crystal & theory & remark & result \\
\hline
tetragonal ZrO₂(001) on orthorhombic SiS₂(010) & r²SCAN+rVV10 & - & ideal work of separation 0.19 J/m²; shortest distance across the interface 3.06 Å; interface dipole Δ 0.19 eV \\
cubic RbCl(100) on orthorhombic RbO(011) & r²SCAN+rVV10 & - & ideal work of separation 0.27 J/m²; shortest distance across the interface 3.12 Å; interface dipole Δ 0.60 eV \\
Pd(001) on WC-ended W2C(110) (ζ-Fe2N structure) & r²SCAN+rVV10 & - & ideal work of separation 4.18 J/m²; min(W_sep, 2γ_metal) 4.18 J/m²; contact angle (CA) 6 °; equilibrium interfacial distance d_0 1.57 Å \\
Ca(111)/Ti₂N(110) (anti-rutile type) interface & r²SCAN+rVV10 & - & ideal work of separation 1.83 J/m²; min(W_sep, 2γ_metal) 1.12 J/m²; contact angle (CA) 0 °; equilibrium interfacial distance d_0 2.08 Å \\
hexagonal BaAgP(0001) on trigonal CaCd₂As₂(0001) & r²SCAN+rVV10 & - & ideal work of separation 0.98 J/m²; shortest distance across the interface 2.61 Å; interface dipole Δ -1.42 eV \\
rhombohedral CdCl₂(0001) on tetragonal CaMoO₄(112) & r²SCAN+rVV10 & - & ideal work of separation 0.25 J/m²; shortest distance across the interface 2.54 Å; interface dipole Δ 0.24 eV \\
Nb(110)/B-terminated TiB₂(0001) (aluminium diboride type) interface & r²SCAN+rVV10 & this method failed its lab check & ideal work of separation 7.10 J/m²; min(W_sep, 2γ_metal) 4.96 J/m²; contact angle (CA) 0 ° \\
Fm-3m Ac(100) on R-3 La4Ti3O12(10-14) & r²SCAN+rVV10 & this method failed a lab check: work of separation & ideal work of separation 1.45 J/m² \\